r2SCAN meta-GGA predicts that an O atom (bonded to 1 In, 1 Ga and 1 Zn at 1.82 to 2.17 Å) in amorphous InGaZnO4 of low density (5.24 g/cm³) (defect-free, quenched sample 1) (remark: such values missed their lab check; a learned potential made the glass) has a ¹⁷O C_Q of 4.84 MHz and a η (EFG) of 0.63.